Simulation summary

We ran HISS on Pt3S2 (R32) and found that its calculated bandgap energy is 0.0 eV.
We ran HSE06 on K2PBr5 (I4mm) (lattice parameters set to K2PCl5 values) and found that its calculated lowest direct band-gap energy E_dir is 3.309 eV.